DFT results

rev-vdW-DF2 gives F-precovered Ir(111) (13.6 F per nm²) with adsorbed CH₃OH (in-plane cell area 1.03 nm²) a shortest bond from adsorbate O to surface Ir of 2.05 Å, a longest C-H bond length within the adsorbate of 1.10 Å, a C-O bond length within the adsorbate of 1.46 Å and a O-H bond length within the adsorbate of 1.01 Å.